r2SCAN run on a-InGaZnO (In:Ga:Zn = 3:1:1), O vacancy (charge +1; the missing O was bonded to 2 In and 1 Ga; nearest metals In at 1.7 Å, Ga at 2.0 Å, In at 2.3 Å, In at 3.0 Å and In at 3.4 Å) (remark: not checked against measurements; a learned potential made the glass; it may ionize in a larger cell; this form is never the stable one in HSE06) finished: standard deviation of the complete electron paramagnetic resonance line shape from hyperfine coupling to indium, gallium and hydrogen nuclei = 165.8 mT, standard deviation of the full EPR spectrum due to In, Ga and H hyperfine splittings excluding the largest-contributing nucleus = 36.9 mT, effective fraction of the ~170-atom cell over which the spin is delocalised (participation ratio) = 0.074
HSE06 on r2SCAN geometries run on amorphous phase of InGaZnO4 (3 K/ps quench), Zn atom (bonded to 4 O; 2.41 Å from the defect) at an O vacancy holding two H (charge +2; as one H on metal and a hydroxyl; the missing O was bonded to 3 Ga; nearest metals Ga at 1.6 Å, Ga at 2.1 Å, Ga at 2.7 Å, Ga at 2.9 Å and In at 3.4 Å) (remark: such values missed their lab check; a learned potential made the glass; includes a lasting rearrangement of the glass) finished: C_Q(⁶⁷Zn) = 20.6 MHz
r2SCAN (VASP) run on Ag (space group Fm-3m), substitutional Pb on the Ag site at the (111) intrinsic stacking fault finished: lead Bader net charge at the nearest site to the fault plane = 0.2 e, closest lead–silver contact at the position nearest the plane of the fault = 2.968 angstrom, distance of the Pb atom from its nominal position when occupying the site nearest the fault plane = 0.00 angstrom, lead Bader net charge away from the fault (bulk-like site) = 0.2 e, shortest Pb–Ag bond length far from the fault = 2.967 angstrom, off-center displacement of Pb far from the fault = 0.00 angstrom
scalar-relativistic MP2 run on an isolated pair of neutral Ti and La atoms, lowest electronic state found, head-on collision, by centre-of-mass energy (remark: not checked against measurements; less sure, as one determinant describes the pair poorly; far from CCSD(T), as second order isn't enough) finished: distance of closest approach at 3 eV = 1.763 angstrom
PBE0-D3(BJ) run on gaseous W(CO)5(PEt3) finished: electric dipole moment = 6.25 D, HOMO energy, E_HOMO = -6.32 eV, computed HOMO-LUMO energy gap = 4.96 eV, zero-point vibrational correction = 639.2 kJ mol⁻¹, S°(298 K) = 662 J/(mol K), harmonic vibrational frequency of the most intense IR band = 2042 1/cm
r2SCAN+rVV10//rev-vdW-DF2 run on Ru(PF3)2 on the Ru/Si-terminated CsCl-type RuSi(110) surface (remark: the same calculation in rev-vdW-DF2 missed its lab check) finished: E_f (vs. Ru(s), HF(g), PH3(g), H2(g)) = -5.18 eV
r2SCAN+rVV10//rev-vdW-DF2 run on SiCl4 adsorbed on Mo(110) (remark: the same calculation in rev-vdW-DF2 missed its lab check on binding energies) finished: harmonic ΔG_ads at 200 °C, 10 Pa = 0.42 eV, harmonic ΔG_ads at 300 °C, 10 Pa = 0.65 eV, harmonic ΔG_ads at 400 °C, 10 Pa = 0.88 eV
r2SCAN with semicore states run on a-Ga2O3, O atom (bonded to 3 Ga at 1.80 to 1.98 Å), defect-free, quenched sample 3 (remark: such values missed their lab check; a learned potential made the glass) finished: C_Q(¹⁷O) = 4.83 MHz
r2SCAN+rVV10 run on shorted MIM capacitor with a wurtzite Al0.67Sc0.33N(0001) dielectric and Al(111) electrodes, 10 cation planes thick, ordered alloy with zigzag chains of the rarer cation, fcc Al strained to fit the film, abrupt single-domain model (remark: the same calculation in HSE06 missed its lab check; an electrode reconstructed) finished: n-type SBH (polarization away from the interface) = 0.95 eV, φBn at the interface where P points from the film into the electrode = 1.12 eV, hole Schottky barrier height with polarization pointing away from the interface = 2.39 eV, hole injection barrier at the electrode to which the polarization points = 2.22 eV
r2SCAN run on diamond cubic Si (space group Fd-3m), interstitial vanadium (V, which isn't a vacancy), in its lowest form at each charge (remark: the spin is unsure) finished: (1+/0) thermodynamic transition level above the valence band edge = 0.57 eV, d(ET − EV)/dp, +1/0 level = -14 meV/GPa, pressure coefficient of the (+1/0) transition level relative to the conduction band, as depth below the CBM = -3 meV/GPa
rev-vdW-DF2 run on saddle-point configuration for an inward N hop at the Si-terminated NiSi2(111) surface, 2.0 N atoms/nm², between its most stable site on the surface and that up to 2.58 Å deep finished: N local-mode frequency, lower of two normal to the migration path, host frozen = 522 1/cm, vibrational wavenumber of N in the frozen host (upper of two modes normal to the path) = 738 1/cm
r2SCAN run on 4H-SiC (space group P63mc), interstitial O next to interstitial O, 4H polytype, charge 0, on the C site with 4 Si at 1.88 to 1.90 Å (remark: such values missed their lab check) finished: initial-state C 1s core-level binding energy shift relative to the pristine crystal for an atom 0.9 Å from the defect center = 2.69 eV, initial-state Si 2p core-level binding energy shift relative to the pristine crystal for an atom 1.5 Å from the defect center = 0.60 eV, initial-state Si 2p core-level binding-energy shift relative to the perfect crystal, averaged over 2 atoms 2.4 Å from the defect center = -0.26 eV, initial-state C 1s core-level binding-energy shift relative to the perfect crystal, averaged over 2 atoms 2.6 Å from the defect center = -0.44 eV, initial-state Si 2p core-level binding energy shift relative to the pristine crystal for an atom 2.7 Å from the defect center = 0.61 eV, initial-state C 1s core-level binding energy shift relative to the pristine crystal for an atom 2.9 Å from the defect center = -0.14 eV
r2SCAN+rVV10//rev-vdW-DF2 run on adsorbed CH2CHCCH on the Mo–Si-terminated t-MoSi2(110) surface (t = tetragonal) (remark: the same calculation in rev-vdW-DF2 missed its lab check on binding energies) finished: harmonic ΔG_ads at 200 °C, 10 Pa = -2.08 eV, harmonic ΔG_ads at 300 °C, 10 Pa = -1.76 eV, harmonic ΔG_ads at 400 °C, 10 Pa = -1.44 eV
ωB97M-V//r2SCAN+rVV10 run on (101)-oriented α-cristobalite SiO2 with single ≡Si–OH groups at a surface concentration of 4.9 nm⁻², reaction O-H* + MoO2Cl2 → O-MoO2Cl* + HCl at a full inhibitor layer of (dimethylamino)trimethylsilane (bound by SiMe3(NMe2) + H* → SiC3H9* + C2H7N; 2.5 per nm²), 1.63 nm² cell (remark: not checked against measurements) finished: saddle-point energy relative to the isolated reactants = 0.59 eV, Ea from the adsorbed state = 1.01 eV, ΔE_rxn (separated reactants → adsorbed products) = 0.00 eV, ΔEr for non-interacting reactants going to non-interacting products = -0.03 eV
r2SCAN+rVV10 run on unsupported (110) nanosheet comprising 6 cationic layers of t-Hf0.5Zr0.5O2 (P42/nmc), indexed on a 3.6 × 3.6 × 5.2 Å cell, Hf and Zr in alternate planes, with 2 H2O taken up on each face per 26 Å² cell (remark: not checked against measurements; it may have no barrier to the lower form; only metastable) finished: relative energy (references: bulk monoclinic P21/c and free H2O, 0 K) = 29.9 meV per cation, energy relative to the most stable structure found for this film = 5 meV per cation
RPBE//rev-vdW-DF2 run on rhodium silicide RhSi (space group Pnma), (011) face, outer planes as cut: Si2/Si2/Rh2/Rh2 at depths of 0.0/1.1/1.8/2.1 Å, axes: 5.6 × 3.1 × 6.4 Å (remark: not checked against measurements) finished: E_surf (at mid-range chemical potentials) = 1.65 J/m^2